{"formula": "BaHgGeSe4", "sg": "Ama2", "xc": "r2SCAN+rVV10", "electron effective mass along the c axis [m_e]": 0.42, "m_e*[100] [m_e]": 0.44, "electron mass parallel to the b-axis [m_e]": 0.61}